Simulation summary

Calculations on VTi3Ca4N8 (No. 99) with DFT (r2SCAN) yield a formation energy of -1.56 eV per atom. With DFT (r2SCAN), we obtain for Ti4C (No. 11) a formation energy of -0.37 eV per atom. With r2SCAN+rVV10, we obtain for NiAs-type AlP (P63/mmc) a formation energy of -0.45 eV per atom. When AlP (zincblende, F-43m) is measured, the formation enthalpy is -164.4 kJ/mol, or -0.8519 eV/atom (298.15 K). Calculations on VAuCl6 (No. 2) with r2SCAN+U+rVV10 yield a formation energy of -0.90 eV per atom. Calculations on Hf4La3N3 (No. 11) with DFT (r2SCAN) yield a formation energy of -1.13 eV per atom. Calculations on Sr3O6S (No. 68) with r2SCAN+rVV10 yield a formation energy of -2.66 eV per atom. Calculations on CaHfGe2 (P21/m) with DFT (r2SCAN) yield a formation energy of -0.56 eV per atom. Calculations on AlLaSiS5 (No. 19) with r2SCAN+rVV10 yield a formation energy of -1.49 eV per atom. With DFT (r2SCAN), we obtain for Sr2SnWO6 (Cmc21) a formation energy of -2.54 eV per atom. With r2SCAN+rVV10, we obtain for Ni3NbSe5 (No. 11) (without spin polarization) a formation energy of -0.51 eV per atom. With r2SCAN+rVV10, we obtain for V2ZrS5 (No. 123) a formation energy of -1.20 eV per atom. With r2SCAN+U, we obtain for Fe5O8 (No. 2) a formation energy of -1.56 eV per atom. Calculations on Ta12O11 (No. 123) with DFT (r2SCAN) yield a formation energy of -2.01 eV per atom. Calculations on NiTl2GeO5 (No. 10) with r2SCAN+U yield a formation energy of -1.00 eV per atom. Calculations on ScHfPt6 (Fm-3m) with DFT (r2SCAN) yield a formation energy of -1.15 eV per atom. Calculations on V3Se5 (No. 2) with r2SCAN+rVV10 yield a formation energy of -0.95 eV per atom. Calculations on CsCuFe2Se4 (Pma2) with DFT (r2SCAN) yield a formation energy of -0.68 eV per atom. Calculations on Sn2VO6B (No. 4) with r2SCAN+rVV10 yield a formation energy of -2.07 eV per atom. With r2SCAN+U, we obtain for VMg4O5 (No. 15) a formation energy of -2.86 eV per atom. With r2SCAN+U, we obtain for Fe11O16 (No. 10) a formation energy of -1.66 eV per atom. Calculations on RuCrSr2O6 (No. 124) with r2SCAN+U yield a formation energy of -2.44 eV per atom. Calculations on strontium tetraborate (SrB4O7) (No. 92) with hybrid DFT (HSE06) yield a formation energy of -2.72 eV per atom. Experimentally, SrB4O7 (orthorhombic, Pmn21) has a formation enthalpy of -3332.6 kJ/mol (298 K). Calculations on TiScMnO5 (No. 62) with r2SCAN+U yield a formation energy of -3.06 eV per atom. With DFT (r2SCAN), we obtain for In2ZnSiN4 (No. 7) a formation energy of -0.37 eV per atom.